crystal  symmetry  method  magnetic moment [μB per atom]
Co2Pt3Al5  Cmmm  PBEsol  0.1